First-principles data

Calculations on V_C^{×} (site 1 of 4) in SnSi6C4Ge3 [Cm] (42-site supercell) with SCAN+rVV10 (remark: doubtful: a label or description may not fit the structure that was computed) yield a density of states within about 0.4 eV of the Fermi level of 0.174 states/eV per atom.
Calculations on Pb substituting for In in Pt7In [Fm-3m] (1 in 4) with r2SCAN yield a density of states within about 0.4 eV of the Fermi level of 0.981 states/eV per atom.
With r2SCAN, we obtain for Cd4Al3GaBi4Te4 [R3m] a formation energy of -0.3 eV/atom.
With LDA, we obtain for Cs4CuAg3O4 [Fmm2] (remark: doubtful) a hole mass (harmonic mean over directions) of 2.978 m_e.
Calculations on Cr_Ti (3-fold site) in ε-titanium(II) oxide (on 1 of 18 sublattice sites) with MVS yield a density of states within about 0.4 eV of the Fermi level of 0.227 states/eV per atom, a spin polarisation near the Fermi level of 37.39 % and a net spin moment of the cell of 2.308 μB.
Calculations on Ca_Ba in BaTiBi3 [P63/mmc] (on 1 of 6 sublattice sites) with BLYP yield a density of states within about 0.4 eV of the Fermi level of 0.654 states/eV per atom.
Calculations on the Sc3RhAl3Sn2 (10-10) surface [P-62m] (slab thickness = 6.0 Å) with r2SCAN yield a mean distance to the nearest neighbour of 2.694 Å, a distance between the film's outermost nuclei of 4.484 Å and a shortest distance between two atoms of 2.605 Å.
Calculations on Sc5GeSe2S3 [C2/m] with SG4 yield a calculated band gap of 0.0 eV.